1. Ga4Sr (space group I4/mmm, #139), (100) facet, 6.6 Å thick: DFT-PBEsol (remark: doubtful) density of states N(E) averaged over approximately EF ± 0.2 eV 0.556 states/eV per atom
2. Al2FeMnSn2 (space group P-4m2, #115), (001) facet, 17.9 Å thick: DFT-PBEsol surface energy σ 1.0 J/m²